First-principles data

| formula | space group | system | theory | remark | result |
|---|---|---|---|---|---|
| orthorhombic PtTiO4 | Cmmm | - | r2SCAN+U, Reuss's bound at 300 K | - | bulk modulus at 300 K (Reuss average, r2SCAN+U) 242.7 GPa |
| MgZr2N3 | Immm | - | r2SCAN+rVV10 | - | modulus of rigidity 165 GPa; Young's modulus E 399 GPa |
| monoclinic Mg2Mn(CN2)3 | C2/m | - | Boltzmann equation in r2SCAN | without scattering by spins | κ_ph anisotropy ratio (max/min, 300 K, r2SCAN-BTE) 2.05; smallest eigenvalue of the κ_L tensor at 300 K (r2SCAN-BTE) 8.39 W/(m·K); orientationally averaged κ_lat at 300 K from r2SCAN 11.5 W/(m·K) |
| orthorhombic AlAsO4 | Cmmm | temperature: 300 | r²SCAN | - | maximum directional lattice thermal conductivity at 300 K from the Boltzmann transport equation with r2SCAN 69.33 W/(m·K); isotopically pure average lattice thermal conductivity at 300 K (r2SCAN, BTE) 49.14 W/(m·K); four-phonon scattering fraction for heat-carrying modes at 300 K from the Boltzmann transport equation with r2SCAN 3.3 %; phonon MFP at 50% of cumulative κ_L at 300 K from the Boltzmann transport equation with r2SCAN 67.0 nm; r2SCAN phonon thermal conductivity in the a direction at 300 K from Boltzmann transport theory 25.69 W/(m·K); lattice thermal cond. κ_latt ∥ b (T = 300 K, r2SCAN, Boltzmann eq.) 52.10 W/(m·K) |
| rhombohedral Cu2GaAlO4 | R-3m | - | r²SCAN | - | K_0 181 GPa |
| Cs2VSbO6 | Pnma | - | r²SCAN | - | volume 19.0 Å^3/atom |
| tetragonal KNa4Ca4(AsO4)4F | I-4 | - | PBEsol, Reuss's bound at 300 K | - | PBEsol Reuss bulk modulus K_R at 300 K 59.6 GPa |
| orthorhombic CsGd2CuS4 | Cmcm | (130) surface | r2SCAN+rVV10 | - | surface energy σ 0.57 J/m² |